Calculated properties

Compound & Case & Method & Remark & Result \\
\hline
amorphous In-Ga-Zn-O (In:Ga:Zn = 10:1:1) & O atom (bonded to 3 In and 1 Zn at 2.03 to 2.17 Å), defect-free, quenched sample 3 & LAK on r²SCAN geometries & such values missed their lab check; a learned potential made the glass & quadrupole coupling C_Q of ¹⁷O 2.69 MHz \\
tetragonal (P42/nmc) HfO$_{2}$ doped with 18.8 at.% Ce (cation basis) & stress-free, one quasi-random Hf26Ce6O64 cell & PBEsol & not checked against measurements; the tetragonal cell is distorted, and is tetragonal only on average & mean optical permittivity 5.73 \\